Crystal, Space group, Case, Functional, Result
α-titanium(0001) surface, "P63/mmc, #194", 11.5 Å slab, WC, density of states within about 0.2 eV of the Fermi level 1.409 states/eV per atom
trigonal ScInGa2O6(10-10) surface, "P-3m1, #164", 8.6 Å slab, PBEsol, mean distance to the nearest neighbour 1.949 Å; distance between the film's outermost nuclei 7.983 Å; shortest distance between two atoms 1.816 Å
rhombohedral GST124, "R-3m, #166", "Si replacing Sb, substitution level 1/8", PBEsol, lattice constant a 4.191 Å; lattice constant c 39.27 Å; mean distance from the doped site to its 6 nearest neighbours 2.891 Å; change in volume per atom -1.424 %
trigonal Ti3O, "P-31c, #163", "neutral B interstitial, 48-atom supercell, Ti-rich conditions", r2SCAN+rVV10, formation energy -0.7 eV